First-principles data

crystal	space group	system	theory	remark	result
triclinic potassium orthostannate (K4SnO4)	P-1, #2	self-trapped hole (STH)	DFT (r2SCAN)	-	trapping energy 0.78 eV; level above valence band 1.96 eV; distortion energy 1.18 eV
orthorhombic NaW2O5(AsO4)	P212121, #19	self-trapped hole (STH)	DFT (r2SCAN)	-	trapping energy 0.70 eV; level above valence band 2.07 eV; distortion energy 1.37 eV; hopping barrier 0.26 eV
trigonal BaPdTeO6	P312, #149	self-trapped hole (STH)	DFT (r2SCAN)	-	trapping energy 0.37 eV; level above valence band 1.02 eV; distortion energy 0.65 eV; hopping barrier 0.11 eV
beta-BaHf(PO4)2	-	self-trapped hole (STH)	DFT (r2SCAN)	The perfect crystal gains by a distortion that a defect or a carrier set off in another calculation, so it is probably unstable at 0 K, and these numbers are for the undistorted form	trapping energy 1.18 eV; level above valence band 2.83 eV; distortion energy 1.60 eV; hopping barrier 0.11 eV
orthorhombic Cs(NH3)NH2	Pnma, #62	small electron polaron	DFT (r2SCAN)	no self-trapped carrier was found	trapping energy 0.00 eV
rhombohedral GaAlO3	R32, #155	self-trapped hole (STH)	DFT (r2SCAN)	-	trapping energy 0.76 eV; level above valence band 2.20 eV; distortion energy 1.44 eV; hopping barrier 0.36 eV
perovskite barium zirconium trisulfide	-	self-trapped hole (STH)	r2SCAN+rVV10	-	trapping energy 0.04 eV
tetragonal AgIn2PSe2	I-4m2, #119	self-trapped hole (STH)	r2SCAN+rVV10	no self-trapped carrier was found	trapping energy 0.00 eV
monoclinic BaIn2O4	P21/m, #11	small electron polaron	DFT (r2SCAN)	no self-trapped carrier was found	trapping energy 0.00 eV
tetragonal Ba4TiSb4	P42/nmc, #137	self-trapped hole (STH)	r2SCAN+rVV10	no self-trapped carrier was found	trapping energy 0.00 eV
cubic Ag3Sn2Si3P6	I-43m, #217	self-trapped hole (STH)	DFT (r2SCAN)	no self-trapped carrier was found	trapping energy 0.00 eV
rhombohedral CdAl4As4Se	R3m, #160	self-trapped hole (STH)	DFT (r2SCAN)	no self-trapped carrier was found	trapping energy 0.00 eV
La3CoWO6S3	P63/m	self-trapped hole	DFT (r2SCAN)	-	trapping energy 0.32 eV; level above valence band 0.72 eV; distortion energy 0.40 eV; hopping barrier 0.08 eV
tetragonal Ga2AlSb3	I-4m2, #119	small electron polaron	r2SCAN+rVV10	no self-trapped carrier was found	trapping energy 0.00 eV
KF·2H2O	Pmc21	self-trapped electron	r2SCAN+rVV10	no self-trapped carrier was found	trapping energy 0.00 eV
C6H2PO2F5	P21	self-trapped electron	r2SCAN+rVV10	-	trapping energy 0.84 eV; level below conduction band 2.02 eV; distortion energy 1.18 eV; hopping barrier 0.45 eV
La2Cu2O2TeS	P4mm	self-trapped hole	DFT (r2SCAN)	no self-trapped carrier was found	trapping energy 0.00 eV
Ag2Cd3P10	R3m	self-trapped hole	DFT (r2SCAN)	no self-trapped carrier was found	trapping energy 0.00 eV
orthorhombic MgZn2O3	Imm2, #44	self-trapped hole (STH)	DFT (r2SCAN)	no self-trapped carrier was found	trapping energy 0.00 eV
hexagonal Ca6GaN5	P63/mcm, #193	self-trapped hole (STH)	DFT (r2SCAN)	-	trapping energy 0.24 eV; level above valence band 0.68 eV; distortion energy 0.44 eV
half-Heusler DyNiBi	-	self-trapped hole (STH)	DFT (r2SCAN)	no self-trapped carrier was found	trapping energy 0.00 eV
Nd(IO3)3	P21/c	self-trapped hole	DFT (r2SCAN)	-	trapping energy 0.54 eV; level above valence band 1.83 eV; distortion energy 1.29 eV; hopping barrier 0.30 eV
monoclinic Cu2B2SeS3	C2, #5	small electron polaron	DFT (r2SCAN)	no self-trapped carrier was found	trapping energy 0.00 eV
hexagonal magnesium carbodiimide (MgCN2)	P63/mmc, #194	self-trapped hole (STH)	DFT (r2SCAN)	-	trapping energy 0.22 eV; level above valence band 0.92 eV; distortion energy 0.70 eV